Simulation summary

According to r2SCAN, H segregated at the Σ3 (111)[1-10] symmetric tilt grain boundary in fcc Ir (one solute atom per 0.77 nm²) (remark: this method missed its lab check) has a min E_seg vs. interstitial solute in bulk Ir (E_seg < 0: segregation favored) of -0.01 eV.